First-principles data

Formula & System & Theory & Remark & Result \\
\hline
CH2CH(CH2)O* → CH2CH(CH)O* + H* on Ir(111) & - & r2SCAN+rVV10//rev-vdW-DF2 & not checked against measurements & reaction energy for separately adsorbed reactants and products 0.43 eV \\
Si-rich a-SiN:H with 13 at.% H (Si52N56H16 model) & reaction Si-H + HF → Si-F + H2 of one molecule with one Si-H bond, at one 1.48 Å bond picked as typical, with the attacked Si bonded to 1 H and 3 N, and the leaving H to 1 Si & PBE0-D3(BJ) on r2SCAN+rVV10 geometries & the same calculation in r2SCAN+rVV10 missed its lab check on reaction energies; the glass is a bond-switching model & reaction energy ΔE (from the isolated molecule and bare glass, byproduct released as gas, negative if favorable) -1.31 eV \\
Co(0001) surface, no adsorbates or surface termination groups & reaction MoCl5 → MoCl4* + Cl* (dissociative adsorption), 0.84 nm² cell & rev-vdW-DF2//r2SCAN+rVV10 & not checked against measurements; its electronic state is in doubt & energy of reaction, from isolated reactants to product -4.32 eV \\
methylated amorphous SiO2 with 2.8 × 10¹⁴ Si-CH3/cm² and 1.4 × 10¹⁴ OH/cm² (SiOCH model) & reaction [C2H3O2]* + Ru(dmpd)2 → dmpd* + [C2H3O2]Ru(dmpd) (Ru(dmpd)2 = bis(2,4-dimethylpentadienyl)ruthenium) at a full inhibitor layer of acetic acid (bound by AcOH + OH* → C2H3O2* + H2O; 0.7 per nm²), 1.45 nm² cell & ωB97M-V//r2SCAN+rVV10 & not checked against measurements; one patch of a glass that a learned potential made; the slab may have a lower form & energy of the separated products relative to the separated reactants 1.55 eV \\